With r²SCAN+D3(BJ), we obtain for neutral calcium on the tin site in CaK<sub>2</sub>O<sub>4</sub>Sn in #10 (32-atom supercell, referenced to the pure elements) an E<sub>f</sub> of 1.43 eV.

Calculations on AlC<sub>2</sub>Nb<sub>4</sub>P(11-20) surface in #187 (t<sub>film</sub> = 6.4 Å) with r2SCAN meta-GGA yield a surface formation energy of 2.56 J/m2.

With r2SCAN meta-GGA, we obtain for PdAuCuSn2 in P3m1 a computed band-gap energy of 0.00 eV.

With r2SCAN meta-GGA, we obtain for an aluminum-for-tin substitution in NiAs-type CuSn (1/16 substitution) a substitution energy E<sub>sub</sub> of -0.05 eV.

Calculations on LaMgSn in #139 with r2SCAN meta-GGA (remark: doubtful: the average over energy may be far from the value at the Fermi level itself, and can even change the other way) yield an electronic DOS in a window of about ±0.4 eV centered on the Fermi energy of 0.451 states/eV per atom.

With r2SCAN meta-GGA, we obtain for Pb substituting for Bi in NiBiF5 in C2/c (1 in 4) (remark: not the ground state) a net magnetic moment of the simulation cell (spin only) of 7 μB and a maximum local spin moment of 1.704 μB.

With HISS, we obtain for La<sub>3</sub>Sb(311) surface in #221 (t<sub>film</sub> = 8.9 Å) a computed band-gap energy of 0.00 eV.

Calculations on the (11-20) surface of Sc2SiS in R-3m (5.5 Å film) with DFT (PBEsol) yield a surface formation energy of 1.58 J/m2.

With r2SCAN meta-GGA, we obtain for the (101) surface of CoNi4Cu in P4/mmm (7.2 Å film) a computed band-gap energy of 0.00 eV.

With BEEF-vdW, we obtain for the (100) surface of Nb2Pd in I4/mcm (6.3 Å film) (remark: doubtful: it includes the strain energy of another functional's geometry) a surface formation energy of 1.90 J/m2.

Calculations on neutral nickel on the copper site (next to 12 Cu and 1 Ni) in Ag<sub>2</sub>Cu<sub>4</sub>Ni in #107 (35-atom supercell, referenced to the pure elements) with optPBE-vdW (remark: doubtful: it includes the strain energy of another functional's geometry) yield an E<sub>f</sub> of 0.00 eV.

With r2SCAN meta-GGA, we obtain for neutral aluminum on the germanium site in Al<sub>2</sub>BaGe<sub>2</sub>La in #164 (54-atom host supercell) a mean radial displacement of the defect's first coordination shell (positive outward) of 0.028 Å.

With DFT (PBEsol), we obtain for a (101) film of CaGe3 (about 13 Å thick, with Ga for the outermost Ge) an electronic DOS in a window of about ±0.2 eV centered on the Fermi energy of 0.362 states/eV per atom.

Calculations on Ti substituting for Nb in NbIr in P4/mmm (1 in 16) with r2SCAN meta-GGA yield a lattice parameter along the a axis of 2.865 Å, a unit cell dimension c of 3.848 Å, a mean dopant–neighbour distance over the 12 closest atoms of 2.810 Å and a relative variation of the volume per atom of -0.306 %.

With HSE06 hybrid DFT, we obtain for Mo<sub>2</sub>SSe<sub>2</sub>Te in #160 a computed largest gap near E<sub>F</sub> of 0.804 eV and a computed gap between the highest occupied and lowest unoccupied levels of 0.804 eV.

With r2SCAN meta-GGA, we obtain for SrPd2Al in P63/mmc an electronic DOS in a window of about ±0.4 eV centered on the Fermi energy of 0.416 states/eV per atom.

With r2SCAN meta-GGA, we obtain for the (001) surface of Ti2TaSi6 in C222 (19.6 Å film) an E<sub>vac</sub> − E<sub>F</sub> of 3.83 eV.

With vdW-DF-cx, we obtain for LaRuFeSi2 in I-4m2 (remark: doubtful: it includes the strain energy of another functional's geometry) a formation energy of -0.74 eV atom⁻¹.

With r2SCAN meta-GGA, we obtain for a vanadium-for-rhenium substitution in O<sub>3</sub>ReSr in #12 (1/6 substitution) a substitution energy E<sub>sub</sub> of -1.63 eV.

With HISS, we obtain for a neutral C vacancy in SnSi3CGe3 in Pmm2 (32-atom cell) an electronic DOS in a window of about ±0.4 eV centered on the Fermi energy of 0.148 states/eV per atom.

With SG4, we obtain for a tungsten-for-titanium substitution in GaNTi<sub>2</sub> in #194 (1/16 substitution) an electronic DOS in a window of about ±0.4 eV centered on the Fermi energy of 0.437 states/eV per atom.

With r²SCAN+D3(BJ)+SOC, we obtain for Cu<sub>4</sub>Hf<sub>3</sub>Si<sub>4</sub> in #12 an electronic DOS in a window of about ±0.4 eV centered on the Fermi energy of 0.370 states/eV per atom.

With HSE06 hybrid DFT, we obtain for a (110) slab of Nb<sub>4</sub>RhTa<sub>3</sub> (thickness ≈ 9 Å) a computed band-gap energy of 0.00 eV.

Calculations on VIr3 in P63/mmc with r2SCAN meta-GGA yield a bulk modulus of 350 GPa.

With rev-vdW-DF2, we obtain for a neutral silicon vacancy defect (site 2 of 6) in CGe<sub>5</sub>Si<sub>6</sub> in #6 (24-atom host supercell) an electronic DOS in a window of about ±0.4 eV centered on the Fermi energy of 0.195 states/eV per atom.

Calculations on a neutral selenium vacancy defect (site 2 of 2) in GeSc<sub>4</sub>Se<sub>2</sub>Te in #10 (32-atom host supercell) with r2SCAN meta-GGA yield an electronic DOS in a window of about ±0.4 eV centered on the Fermi energy of 0.451 states/eV per atom.

Calculations on a substitutional vanadium impurity (16-fold site) in Nb in #194 (1/36 substitution) with r2SCAN meta-GGA yield a lattice parameter along the a axis of 5.471 Å, a unit cell dimension c of 8.628 Å, a mean dopant–neighbour distance over the 16 closest atoms of 3.187 Å and a relative variation of the volume per atom of -0.489 %.

Calculations on an I substitutional on Te (3-fold site) in RuFeTe4 in P2/m, no. 10 (1/16 substitution) with r²SCAN+rVV10 (remark: doubtful: the run may have ended in a false, metastable or unconverged electronic or spin state) yield a net magnetic moment of the simulation cell (spin only) of 5 μB and a maximum local spin moment of 2.535 μB.

Calculations on AgCl<sub>2</sub>CoCs<sub>2</sub>I<sub>4</sub> in #12 with HSE06 hybrid DFT yield a volume of 38.2 Å3/atom.

Calculations on CaRuSn(100) surface in #129 (t<sub>film</sub> = 9.0 Å) with r²SCAN+rVV10 yield an E<sub>vac</sub> − E<sub>F</sub> of 3.69 eV.

Calculations on CoIr<sub>2</sub>Mo in #139 with mBEEF yield a net magnetic moment μ of 0.46 μB/atom.

Calculations on AlH<sub>6</sub>Lu in #225 with PBEsol+D3(BJ) yield a m<sub>e</sub>* of 0.69 m₀.